Simulation summary

HSE06-D3(BJ)//r²SCAN+rVV10 run on α-cristobalite SiO₂(101) slab with 4.9 single Si–OH groups per square nanometer of surface, reaction In-O-H* + GaMe3 → In-O-GaMe2* + CH4 (next cycle's ligand exchange; following O-H* + InMe3 → O-InMe2* + CH4 and then O-InMe2* + H2O → O-InMe(OH)* + CH4 and then O-InMe(OH)* + H2O → O-In(OH)2* + CH4; the grafted In is bonded to one O and one OH of the surface), computational cell spanning 1.63 nm^2 (remark: the saddle covers only a later part of the step; the starting surface has a lower form) finished: computed energy gap of the thin slab including surface states at the reaction's saddle point = 4.78 eV